Calculated properties

N/θ-TaN(0001) (single adatom, clean Ta-terminated surface)
functional: transition-state theory on rev-vdW-DF2
remark: the same calculation in r2SCAN+rVV10 missed its lab check on barriers; the prefactor is assumed, and may be tenfold off
Γ_hop per path in the easiest direction at 25 °C: 210 s⁻¹
Γ_hop per path in the easiest direction at 100 °C: 33000 s⁻¹
Γ_hop per path in the easiest direction at 250 °C: 1.2e+07 s⁻¹

rocksalt MgO, F_O-F_O pair, charge +1, spin 1/2, about D2h symmetry, nucleus: F with 4 Mg at 2.03 to 2.19 Å, part of the defect, 2.4 Å from the atom with the most spin, mean of 2 alike
functional: r2SCAN on HSE06 geometries
remark: this charge is never the stable one; in a test radical the isotropic part was over 25% off the all-electron value
isotropic ¹⁹F hyperfine coupling constant: 1522 MHz
¹⁹F axial hyperfine parameter (A∥ − a_iso)/2: 49.1 MHz

alpha-quartz SiO2 (P3221), P on Si's site next to Zr on Si's site, charge 0, spin 1/2, about C1 symmetry, nucleus: Si with 4 O at 1.61 to 1.63 Å, 3.02 Å from the atom with the most spin
functional: hybrid DFT (HSE06)
remark: this charge is never the stable one; the isotropic part lacks core polarization
²⁹Si HFC A_xx (principal value of smallest magnitude): -26.2 MHz
median-magnitude eigenvalue of A(²⁹Si): -26.5 MHz
largest-magnitude principal component of A(²⁹Si): -35.0 MHz

gas-phase formation of Hf(NH₂)₂F₂ and HF from Hf(NH₂)F₃ and NH₃ by protonolysis
functional: r2SCAN-D4//ωB97X-D3(BJ)
remark: the same calculation in ωB97M-V missed its lab check on transition metals' reaction enthalpies
ΔH_rxn at 298 K: 116.3 kJ/mol

MoSi₂, [3-31]-oriented step edge on the (110) face, C11b structure, unreconstructed, one layer high
functional: r2SCAN+rVV10 on rescaled PBEsol geometries
remark: this method missed its lab check
line energy of an isolated step (extrapolated from terraces 3.4 to 10.2 Å wide): 136.7 meV/Å

fluorinated anatase TiO2(101), with 10.3 F per nm², top Ti atom (originally bonded to 4 O and 2 F) carrying 4 HCOO (the surface has 4 F fewer), 1.16 nm² cell
functional: r2SCAN+rVV10
Bader charge q of the titanium atom: 2.34 e
Q_Bader(ligands, total): -2.37 e
displacement of the Ti atom away from the surface: 1.73 Å
d_min(Ti–surface): 1.82 Å
number of remaining Ti–surface bonds: 1

diamond-cubic Ge, In_Ge-Al_Ge pair, total spin moment of 1 μB in the -1 charge state and 0 μB in the -2 charge state
functional: HISS
remark: the pair isn't bound at some charges; such values missed their lab check
reorganisation energy λ for q = -1, starting at the q = -2 equilibrium geometry: 0.17 eV
mean number of phonons emitted (Huang–Rhys factor) on relaxing in charge state -1 from the charge -2 geometry: 11
effective vibrational energy ħΩ of the charge -1 state along the -1/-2 configuration coordinate: 16 meV
reorganisation energy λ for q = -2, starting at the q = -1 equilibrium geometry: 0.20 eV
mean number of phonons emitted (Huang–Rhys factor) on relaxing in charge state -2 from the charge -1 geometry: 11
effective vibrational energy ħΩ of the charge -2 state along the -1/-2 configuration coordinate: 19 meV

metathesis reaction ReF₆ + TiCl₄ → ReClF₅ + TiCl₃F in the gas phase
functional: transition-state theory with Eckart tunneling on ωB97M-V//ωB97X-D3(BJ)
remark: not checked against measurements; strong spin-orbit coupling is left out
base-10 logarithm of the high-pressure-limit probability of reaction per collision at 100 °C: -13.1
base-10 logarithm of the high-pressure-limit probability of reaction per collision at 200 °C: -11.5
base-10 logarithm of the high-pressure-limit probability of reaction per collision at 300 °C: -10.5
base-10 logarithm of the high-pressure-limit probability of reaction per collision at 400 °C: -9.7

gaseous In(tBu)2, name: bis(tert-butyl)indium
functional: G0W0@ωB97X-D3(BJ)//ωB97X-D3(BJ)
remark: not checked against measurements
binding energy of occupied level 13 counted down from the HOMO, degenerate levels counted once: 17.7 eV
binding energy of occupied level 14 counted down from the HOMO, degenerate levels counted once: 22.1 eV
binding energy of occupied level 15 counted down from the HOMO, degenerate levels counted once: 23.4 eV
binding energy of occupied level 16 counted down from the HOMO, degenerate levels counted once: 23.7 eV
binding energy of occupied level 17 counted down from the HOMO, degenerate levels counted once: 24.9 eV

clean TiN(100) slab, Cl atom (in Cl3Si; bonded to Si) of the adsorbed product of the step SiCl3* → SiCl2* + Cl* (earlier: Si2Cl6 dissociates at its bond to SiCl3; SiCl3 = trichlorosilyl), surface coverage 0.86 nm⁻²
functional: RPBE ΔSCF on r2SCAN+rVV10 geometries
remark: not checked against measurements; the program warned about the relaxation's electronic state; the product may have lower forms; a charge-transfer final state, so the main line may lie higher
BE(Cl 2p3/2) + Φ(adsorbate-free surface) − BE(Cl 2p3/2, Cl bonded to Si in Si₂Cl₆ gas): -4.04 eV

amorphous In-Ga mixed oxide with a molar In-to-Ga ratio of 2:1, O atom (bonded to 3 In and 1 Ga; 3.29 Å from the defect) at interstitial H (charge -1; as a hydroxyl; nearest metals In at 2.6 Å, In at 2.6 Å, Ga at 2.8 Å, Ga at 2.9 Å and In at 2.9 Å)
functional: DFT (r2SCAN)
remark: such values missed their lab check; a learned potential made the glass; it may ionize in a larger cell; metals trap two of the electrons, and in HSE06 such forms are almost never as stable as charge +1; includes a lasting rearrangement of the glass; the sign means little, as η is near 1
¹⁷O C_Q: 3.06 MHz
η (EFG): 0.91

amorphous In-Ga mixed oxide with a molar In-to-Ga ratio of 1:2, O atom (bonded to 1 In and 2 Ga at 1.82 to 2.10 Å), non-defective cell, melt-quench realization 7
functional: HSE06 on r2SCAN geometries
remark: such values missed their lab check; a learned potential made the glass
¹⁷O C_Q: 7.23 MHz